[DFT-r2SCAN] SnSi5Ge6 [Pm], +0.8% uniaxial strain along [100]: maximum distance from Si to its first-shell neighbors = 2.464 Å, strain averaged over the two transverse directions = -0.150 %
[PET-OMAD-S (machine-learned potential)] Cs2AgSbI6 [P4/mmm]: enthalpy of formation = -0.92 eV per atom